DFT-r2SCAN gives ScNiAl (Pnma) (remark: metallic, and in good metals electrons carry most of the heat) a Pugh's ratio B/G of 2.79, a longitudinal sound velocity of 6.13 km s⁻¹, a transverse wave speed c_T of 3.02 km s⁻¹, a Debye velocity of 3.39 km s⁻¹, a Debye temperature θ_D of 403 K and a minimum lattice thermal conductivity κ_min of 1.1 W/(m·K).